Computed values

crystal, symmetry, case, method, remark, result
Au2Ga, Cmc21, "r2SCAN structure, axes a < c < b", HSE06, -, G/A (ballistic) across (111) 0.307 ×10¹⁵ S/m²
Y3Pd2Si3, Cmcm, "r2SCAN structure, axes a < b < c", r²SCAN + spin-orbit coupling, -, G/A (ballistic) across (111) 0.261 ×10¹⁵ S/m²
YAl₂Ge₂, "P3̄m1, #164", r2SCAN structure, HSE06, -, G/A (ballistic) across (0001) 0.146 ×10¹⁵ S/m²; G/A (ballistic) across (101̄0) 0.507 ×10¹⁵ S/m²; G/A (ballistic) across (112̄0) 0.512 ×10¹⁵ S/m²; G/A (ballistic) across (101̄1) 0.454 ×10¹⁵ S/m²
HfGe2, Cmcm, "r2SCAN structure, axes c < a < b", HSE06, -, G/A (ballistic) across (111) 0.375 ×10¹⁵ S/m²
ScNi, "Pm3̄m, #221", r2SCAN structure, r²SCAN, -, G/A (ballistic) across (001) 0.925 ×10¹⁵ S/m²; G/A (ballistic) across (110) 1.05 ×10¹⁵ S/m²; G/A (ballistic) across (111) 1.11 ×10¹⁵ S/m²
Ca₂MgPd₂, "Immm, #71", -, TASK, not checked against measurements, G/A (ballistic) across (001) 0.424 ×10¹⁵ S/m²; G/A (ballistic) across (100) 0.533 ×10¹⁵ S/m²; G/A (ballistic) across (010) 0.548 ×10¹⁵ S/m²; G/A (ballistic) across (110) 0.562 ×10¹⁵ S/m²; G/A (ballistic) across (101) 0.549 ×10¹⁵ S/m²; G/A (ballistic) across (011) 0.529 ×10¹⁵ S/m²
LuPt, Pnma, "r2SCAN structure, axes b < c < a", LAK, -, G/A (ballistic) across (111) 0.503 ×10¹⁵ S/m²
Zr₅Te₄, "I4/m, #87", r2SCAN structure, HSE06, -, G/A (ballistic) across (001) 0.295 ×10¹⁵ S/m²; G/A (ballistic) across (100) 0.305 ×10¹⁵ S/m²; G/A (ballistic) across (110) 0.301 ×10¹⁵ S/m²; G/A (ballistic) across (101) 0.294 ×10¹⁵ S/m²; G/A (ballistic) across (111) 0.293 ×10¹⁵ S/m²
B2 ScPt, -, r2SCAN structure, r²SCAN, the lattice has imaginary phonons at 295 K in one or more functionals, G/A (ballistic) across (001) 0.861 ×10¹⁵ S/m²; G/A (ballistic) across (110) 1.01 ×10¹⁵ S/m²; G/A (ballistic) across (111) 1.09 ×10¹⁵ S/m²
D022 titanium trialuminide, -, r2SCAN structure, r²SCAN, -, G/A (ballistic) across (001) 0.498 ×10¹⁵ S/m²; G/A (ballistic) across (100) 0.550 ×10¹⁵ S/m²; G/A (ballistic) across (110) 0.494 ×10¹⁵ S/m²; G/A (ballistic) across (101) 0.545 ×10¹⁵ S/m²; G/A (ballistic) across (111) 0.504 ×10¹⁵ S/m²
YMoC₂, "Pnma, #62", "r2SCAN structure, axes b < a < c", HSE06, -, G/A (ballistic) across (001) 0.333 ×10¹⁵ S/m²; G/A (ballistic) across (100) 0.275 ×10¹⁵ S/m²; G/A (ballistic) across (010) 0.392 ×10¹⁵ S/m²; G/A (ballistic) across (110) 0.371 ×10¹⁵ S/m²; G/A (ballistic) across (101) 0.301 ×10¹⁵ S/m²; G/A (ballistic) across (011) 0.384 ×10¹⁵ S/m²
hafnium diarsenide, "Pnma, #62", "r2SCAN structure, axes b < a < c", LAK, -, G/A (ballistic) across (001) 0.0519 ×10¹⁵ S/m²; G/A (ballistic) across (100) 0.0949 ×10¹⁵ S/m²; G/A (ballistic) across (010) 0.0708 ×10¹⁵ S/m²; G/A (ballistic) across (110) 0.0799 ×10¹⁵ S/m²; G/A (ballistic) across (101) 0.0836 ×10¹⁵ S/m²; G/A (ballistic) across (011) 0.0698 ×10¹⁵ S/m²
YIrGe, "Pnma, #62", "r2SCAN structure, axes b < a < c", r²SCAN, -, G/A (ballistic) across (001) 0.228 ×10¹⁵ S/m²; G/A (ballistic) across (100) 0.211 ×10¹⁵ S/m²; G/A (ballistic) across (010) 0.284 ×10¹⁵ S/m²; G/A (ballistic) across (110) 0.268 ×10¹⁵ S/m²; G/A (ballistic) across (101) 0.228 ×10¹⁵ S/m²; G/A (ballistic) across (011) 0.294 ×10¹⁵ S/m²
NbRh, P2/m, -, r²SCAN + spin-orbit coupling, not checked against measurements; the lattice has imaginary phonons at 295 K in one or more functionals, G/A (ballistic) across (001) 0.731 ×10¹⁵ S/m²; G/A (ballistic) across (100) 0.995 ×10¹⁵ S/m²; G/A (ballistic) across (010) 1.01 ×10¹⁵ S/m²; G/A (ballistic) across (110) 1.07 ×10¹⁵ S/m²; G/A (ballistic) across (101) 0.868 ×10¹⁵ S/m²; G/A (ballistic) across (011) 0.994 ×10¹⁵ S/m²
Y₂Ni₃Si₅, "Ibam, #72", "r2SCAN structure, axes c < a < b", LAK, -, G/A (ballistic) across (001) 0.357 ×10¹⁵ S/m²; G/A (ballistic) across (100) 0.246 ×10¹⁵ S/m²; G/A (ballistic) across (010) 0.319 ×10¹⁵ S/m²; G/A (ballistic) across (110) 0.282 ×10¹⁵ S/m²; G/A (ballistic) across (101) 0.329 ×10¹⁵ S/m²; G/A (ballistic) across (011) 0.356 ×10¹⁵ S/m²
AlB2-type scandium diboride, -, -, RPBE, not checked against measurements, G/A (ballistic) across (0001) 0.666 ×10¹⁵ S/m²; G/A (ballistic) across (101̄0) 0.755 ×10¹⁵ S/m²; G/A (ballistic) across (112̄0) 0.750 ×10¹⁵ S/m²; G/A (ballistic) across (101̄1) 0.736 ×10¹⁵ S/m²; orientation-averaged ballistic conductance per unit area 0.734 ×10¹⁵ S/m²
NiAs-type niobium monosulfide, -, r2SCAN structure, PBEsol, the lattice has imaginary phonons at 295 K in one or more functionals, G/A (ballistic) across (0001) 0.940 ×10¹⁵ S/m²; G/A (ballistic) across (101̄0) 0.956 ×10¹⁵ S/m²; G/A (ballistic) across (112̄0) 0.949 ×10¹⁵ S/m²; G/A (ballistic) across (101̄1) 0.956 ×10¹⁵ S/m²
Nb₅GaSn₂, "I4/mcm, #140", r2SCAN structure, LAK, -, G/A (ballistic) across (001) 0.406 ×10¹⁵ S/m²; G/A (ballistic) across (100) 0.281 ×10¹⁵ S/m²; G/A (ballistic) across (110) 0.283 ×10¹⁵ S/m²; G/A (ballistic) across (101) 0.399 ×10¹⁵ S/m²; G/A (ballistic) across (111) 0.386 ×10¹⁵ S/m²
YPtP, "P6̄m2, #187", r2SCAN structure, LAK, -, G/A (ballistic) across (0001) 0.390 ×10¹⁵ S/m²; G/A (ballistic) across (101̄0) 0.370 ×10¹⁵ S/m²; G/A (ballistic) across (112̄0) 0.366 ×10¹⁵ S/m²; G/A (ballistic) across (101̄1) 0.425 ×10¹⁵ S/m²
MgGa₂, "Pbam, #55", "r2SCAN structure, axes c < a < b", r²SCAN + spin-orbit coupling, -, G/A (ballistic) across (001) 0.520 ×10¹⁵ S/m²; G/A (ballistic) across (100) 0.388 ×10¹⁵ S/m²; G/A (ballistic) across (010) 0.266 ×10¹⁵ S/m²; G/A (ballistic) across (110) 0.379 ×10¹⁵ S/m²; G/A (ballistic) across (101) 0.500 ×10¹⁵ S/m²; G/A (ballistic) across (011) 0.515 ×10¹⁵ S/m²
CsCl-type LuHg, Pm-3m, r2SCAN structure, LAK, -, G/A (ballistic) across (001) 0.546 ×10¹⁵ S/m²; G/A (ballistic) across (110) 0.646 ×10¹⁵ S/m²; G/A (ballistic) across (111) 0.689 ×10¹⁵ S/m²
CaCu₄In, "F4̄3m, #216", r2SCAN structure, r²SCAN, -, G/A (ballistic) across (001) 0.601 ×10¹⁵ S/m²; G/A (ballistic) across (110) 0.653 ×10¹⁵ S/m²; G/A (ballistic) across (111) 0.647 ×10¹⁵ S/m²
indium monotelluride, "Fm3̄m, #225", r2SCAN structure, r²SCAN + spin-orbit coupling, "without dispersion, so weakly bound layers or chains may lie too far apart", G/A (ballistic) across (001) 0.554 ×10¹⁵ S/m²; G/A (ballistic) across (110) 0.623 ×10¹⁵ S/m²; G/A (ballistic) across (111) 0.644 ×10¹⁵ S/m²
gamma-TiCu, "P4/nmm, #129", -, LAK, not checked against measurements, G/A (ballistic) across (001) 0.434 ×10¹⁵ S/m²; G/A (ballistic) across (100) 0.703 ×10¹⁵ S/m²; G/A (ballistic) across (110) 0.671 ×10¹⁵ S/m²; G/A (ballistic) across (101) 0.668 ×10¹⁵ S/m²; G/A (ballistic) across (111) 0.651 ×10¹⁵ S/m²; orientation-averaged ballistic conductance per unit area 0.623 ×10¹⁵ S/m²